First-principles data

Calculations on tetragonal BeGeSb₂ [I4̄2d] with r2SCAN+rVV10 and r2SCAN yield a maximum thickness-shear-mode (TSM) coupling coefficient k² of 0.0 %, a maximum clamped-film piezoelectric constant e31,f of 0.06 C/m² and a maximum piezoelectric energy-harvesting figure of merit (FOM) of 0 GPa.
With r2SCAN + spin-orbit coupling, we obtain for tetragonal ordered MgSn₀.₅Ge₀.₅P₂ [I4̄] an intrinsic conductivity per unit relaxation time (σ/τ) at T = 900 K of 0.00011 ×10¹⁸ per Ω m s.
Calculations on AgAuS4 [P2/c] (at 600 K) with r2SCAN meta-GGA yield a frequency at 50% cumulative lattice thermal conductivity for 100 nm grains of 31 cm-1 and a frequency at 90% cumulative lattice thermal conductivity for 100 nm grains of 124 cm-1.
With r2SCAN meta-GGA, we obtain for orthorhombic EuF₆K₂ [Immm] an rms vibrational amplitude of potassium along a single axis at T = 0 K of 0.058 Å, an rms vibrational amplitude of europium along a single axis at T = 0 K of 0.034 Å and an rms vibrational amplitude of fluorine along a single axis at T = 0 K of 0.068 Å.
With r2SCAN+rVV10, we obtain for tetragonal GaLa₅Se₈ [I4̄] (for T = 300 K) an a-axis κph within one 100 nm crystallite of 0.65 W/m·K, a κL along b in a single 100 nm grain of 0.65 W/m·K and a lattice thermal conductivity along the c axis within a single 100 nm grain of 0.74 W/m·K.
With r2SCAN meta-GGA, we obtain for orthorhombic H₄MgSr [Cmc2₁] a maximum thickness-shear-mode (TSM) coupling coefficient k² of 9.8 %, a maximum clamped-film piezoelectric constant e31,f of 0.72 C/m² and a maximum piezoelectric energy-harvesting figure of merit (FOM) of 5.1 GPa.
With HSE06 + spin-orbit coupling, we obtain for holes in monoclinic S₂Sb₂Se [C2/m] a (S²σ/τ)_max at T = 300 K subject to abs(S) ≥ 100 μV/K of 6.9 ×10¹⁰ W/(m K² s).
With r2SCAN meta-GGA, we obtain for trigonal CsNpO₈P₂ [P3̄] a high-frequency edge of the phonon DOS of 1254 cm-1, an average phonon frequency of 427 cm-1, a θD (from mean phonon frequency) of 820 K, a maximum phonon gap width Δω_max of 188 cm-1, an energy of zero-point lattice vibrations of 79.5 meV atom⁻¹ and a gravimetric heat capacity at constant volume (298 K) of 0.374 J/(g K).
Calculations on tetragonal Bi₄Ni₄Ti₃ [I4̄2m] with r2SCAN meta-GGA yield a phonon contribution to the Helmholtz free energy (T = 50 K) of 31 meV atom⁻¹, a phonon contribution to the Helmholtz free energy (T = 100 K) of 27 meV atom⁻¹, a phonon contribution to the Helmholtz free energy (T = 200 K) of 8 meV atom⁻¹, a phonon contribution to the Helmholtz free energy (T = 298 K) of -21 meV atom⁻¹, a phonon contribution to the Helmholtz free energy (T = 600 K) of -155 meV atom⁻¹ and a phonon contribution to the Helmholtz free energy (T = 1000 K) of -393 meV atom⁻¹.
Calculations on electrons as charge carriers in rhombohedral Ca₈Sb₆Sr [R3̄] with HSE06 + spin-orbit coupling yield a thermopower S with 1e+18 carriers/cm³ at 600 K of -636 μV/K, a thermopower S with 1e+19 carriers/cm³ at 600 K of -438 μV/K, a thermopower S with 1e+20 carriers/cm³ at 600 K of -247 μV/K and a thermopower S with 1e+21 carriers/cm³ at 600 K of -86 μV/K.
With r2SCAN meta-GGA, we obtain for orthorhombic BiO₆Sr₂V [Cmc2₁] an rms vibrational amplitude of strontium along a single axis at T = 0 K of 0.042 Å, an rms vibrational amplitude of bismuth along a single axis at T = 0 K of 0.032 Å, an rms vibrational amplitude of vanadium along a single axis at T = 0 K of 0.041 Å and an rms vibrational amplitude of oxygen along a single axis at T = 0 K of 0.064 Å.
With r2SCAN meta-GGA, we obtain for Gd3YO6 [R-3] (at 300 K) a cutoff frequency for 50% of the phonon heat transport of 51 cm-1 and a cutoff frequency for 90% of the phonon heat transport of 110 cm-1.